crystal & space group & system & functional & remark & result \\
\hline
o-HfO2 & Pca21 & Mg–Si complex (Mg(Hf)–Si(Hf)), charge -3, spin 1/2, about C1 symmetry, nucleus: Mg with 6 O at 2.11 to 2.27 Å, part of the defect, 3.19 Å from the atom with the most spin & r2SCAN on HSE06 geometries & the electron may be partly the host's own & net spin on the atom (in its Voronoi cell) 0.003 electrons \\
α-Al2O3 & R-3c & F on O's site next to Mg on Al's site, charge +1, spin 1/2, about C1 symmetry, nucleus: F with 2 Al at 1.88 to 2.06 Å and 1 Mg at 1.93 Å, part of the defect, 4.11 Å from the atom with the most spin & PBEsol on HSE06 geometries & HSE06, which gave the structure, may spread the hole too far & net spin on the atom (in its Voronoi cell) 0.000 electrons \\
cubic GaP & - & Cu-on-Ga substitution (Cu(Ga)), charge -1, spin 1/2, about C1 symmetry, nucleus: Ga with 4 P at 2.34 to 2.37 Å, 3.87 Å from the atom with the most spin & hybrid DFT (HSE06) & - & net spin on the atom (in its Voronoi cell) 0.000 electrons; net s spin on the atom (in its PAW sphere) -0.002 electrons; net p spin on the atom (in its PAW sphere) -0.005 electrons; net d spin on the atom (in its PAW sphere) 0.005 electrons \\
zinc-blende Si0.5Ge0.5 & - & Pd-on-Si substitution (Pd(Si)), an ordered alloy, charge -1, spin 1/2, about C1 symmetry, nucleus: Si with 4 Ge at 2.40 to 2.41 Å, 3.79 Å from the atom with the most spin & hybrid DFT (HSE06) & not the lowest state that a search found; the ground state is unsure; sensitive to the k-mesh & net spin on the atom (in its Voronoi cell) 0.046 electrons; net s spin on the atom (in its PAW sphere) 0.004 electrons; net p spin on the atom (in its PAW sphere) 0.011 electrons; net d spin on the atom (in its PAW sphere) 0.003 electrons \\
3C-SiC & F-43m & Rh-on-Si substitution (Rh(Si)), 3C polytype, charge -1, spin 1, about Cs symmetry, nucleus: C with 3 Si at 1.84 to 1.87 Å and 1 Rh at 2.02 Å, 2.02 Å from the atom with the most spin, mean of 2 alike & r2SCAN on HSE06 geometries & the ground state is unsure & net spin on the atom (in its Voronoi cell) 0.108 electrons \\
HfZrO4 & Pc & La on Hf's site next to Si on Hf's site, polar orthorhombic phase, Hf and Zr in alternate (001) planes, charge 0, spin 1/2, about C1 symmetry, nucleus: Si with 4 O at 1.66 to 1.69 Å, part of the defect, 3.0 Å from the atom with the most spin & DD-PBE0 on HSE06 geometries & a lower, rearranged state exists & net spin on the atom (in its Voronoi cell) -0.002 electrons \\
HfSiO4 & I41/amd & vanadium-on-Hf substitution, charge -2, spin 3/2, about C2v symmetry, nucleus: V with 6 O at 2.12 to 2.22 Å, part of the defect and with the most spin & DD-PBE0 on HSE06 geometries & - & net spin on the atom (in its Voronoi cell) 2.735 electrons \\
cubic GaAs & - & Ga–N complex (Ga(As)–N(As)), charge -1, spin 1/2, about C1 symmetry, nucleus: Ga with 3 As at 2.44 to 2.48 Å and 1 Ga at 2.50 Å, 2.5 Å from the atom with the most spin & hybrid DFT (HSE06) & - & net spin on the atom (in its Voronoi cell) 0.189 electrons; net s spin on the atom (in its PAW sphere) 0.033 electrons; net p spin on the atom (in its PAW sphere) 0.137 electrons; net d spin on the atom (in its PAW sphere) 0.010 electrons \\